Computed values

Formula  Space group  System  Functional  Theoretical E_g [eV]
Mo₄TaTi  Cmmm, No. 65  -  HSE12s  0.00
Mg2ZrAu4Ge  P4/mmm  on the lattice of Mg2ZrRh4Ge  hybrid DFT (HSE06)  0.00